First-principles data

alpha-cristobalite SiO2 (101) surface carrying 4.9 × 10¹⁴ single silanols/cm², band of the O-H stretch of hydrogen-bonded OH bonded to Si (one mode per cell) at the reacting site after the step O-MoCl3(OH)* + H2O → O-MoCl2(OH)2* + HCl (earlier: MoCl5 binds at O-H and loses Cl as HCl, then H2O replaces the grafted group's Cl with OH, releasing HCl), cell area 1.6 nm² by rev-vdW-DF2 (remark: not checked against measurements; the product may have lower forms) => integrated IR absorption intensity per cell, polarised along the surface normal 170 km/mol